Computed values

DFT (r2SCAN) predicts that Cu2Cr3GeS8(0001) surface (R-3m) (outermost layer half a plane of Ge, subsurface Cu) has a Cr magnetic moment (topmost sites, within atomic spheres) of 2.60 Bohr magnetons.
DFT (r2SCAN) gives dilute-limit Mo incorporation in C54 titanium disilicide (Fddd) (remark: it replaces Ti) a solution energy E_sol at solute saturation of -0.04 eV and a ΔV on adding the solute of -2.9 Å³ per solute atom.